DFT results

Sn2Zn3CdO8 [R-3m, #166], V_Zn^0 defect, 28 atoms per supercell, pure elements as reference by SevenNet-l3i5 (machine-learned potential) → E_f 5.2 eV
AlIn2Sc3N6 [P-3m1, #164], Al_In^0 defect, 36 atoms per supercell, pure elements as reference by HSE06 (remark: doubtful: it includes the strain energy of another functional's geometry) → E_f -2.5 eV
Zn4IrY [F-43m, #216], Zn_Ir^0 defect, 24 atoms per supercell, pure elements as reference by HSE06 (remark: doubtful: it includes the strain energy of another functional's geometry) → E_f 3.2 eV
Ga2Co3Fe3 [Pmmm, #47], Co_Ga^0 defect, 32 atoms per supercell, pure elements as reference by r2SCAN → E_f 0.2 eV
Ga4N3As [Pm, #6], V_Ga^0 defect (site 2 of 4), 32 atoms per supercell, pure elements as reference by PET-OMAD-S (machine-learned potential) (remark: doubtful: the cell isn't fully relaxed) → E_f 2.3 eV
Al4GaN5 [Cm, #8], V_N^0 defect (site 5 of 5), 50 atoms per supercell, pure elements as reference by r2SCAN → E_f 6.5 eV
LaAg2Sn2 [I4/mmm], neutral Sn-on-Ag antisite, 25-atom cell, from the pure elements by SevenNet-0 (machine-learned potential) → E_f 0.1 eV
Ge2Bi2Te5 [P1, #1], V_Bi^0 defect (site 3 of 4), 36 atoms per supercell, pure elements as reference by optB88-vdW (remark: doubtful: it includes the strain energy of another functional's geometry) → E_f 0.8 eV
Al2InN3 [R3, #146], V_N^0 defect (site 4 of 4), 24 atoms per supercell, pure elements as reference by HSE06 (remark: doubtful: it includes the strain energy of another functional's geometry) → E_f 6.0 eV
La2AuZn4Al3 [P-4m2], neutral Au-on-Zn antisite (site 1 of 3), 30-atom cell, from the pure elements by HSE06 (remark: doubtful: it includes the strain energy of another functional's geometry) → E_f -0.7 eV
MoRu2Ni [P4/mmm], neutral Mo-on-Ni antisite, 32-atom cell, from the pure elements by PBEsol → E_f 0.8 eV
AlB4N5 [I-4, #82], O_i^0 defect, 30 atoms per supercell, pure elements as reference by WC (remark: doubtful: it includes the strain energy of another functional's geometry) → E_f 3.6 eV
NbZr3C2N2 [R-3m, #166], Zr_Nb^0 defect, 32 atoms per supercell, pure elements as reference by vdW-DF2 (remark: doubtful: it includes the strain energy of another functional's geometry) → E_f -0.4 eV
Ta2Pd9Ga [P4/mmm], neutral Ta vacancy, 24-atom cell, from the pure elements by AM05 (remark: doubtful: it includes the strain energy of another functional's geometry) → E_f 2.3 eV
Nb8Ir [Fmmm], neutral Nb-on-Ir antisite, 36-atom cell, Nb-rich by r2SCAN → E_f -0.2 eV
Ni5CoS8 [I-4m2, #119], V_S^0 defect (next to 4 Ni), 28 atoms per supercell, pure elements as reference by vdW-DF2 (remark: doubtful: it includes the strain energy of another functional's geometry) → E_f 0.9 eV